First-principles data

crystal	symmetry	theory	Ca a-axis RMS displacement at 298 K [angstrom]	root-mean-square displacement of calcium atoms along b at 298 K [angstrom]	u_rms,∥c(Ca, 298 K) [angstrom]	In a-axis RMS displacement at 298 K [angstrom]	root-mean-square displacement of indium atoms along b at 298 K [angstrom]	u_rms,∥c(In, 298 K) [angstrom]
Ca3In2P4	Pnnm	r²SCAN	0.134	0.098	0.093	0.096	0.086	0.092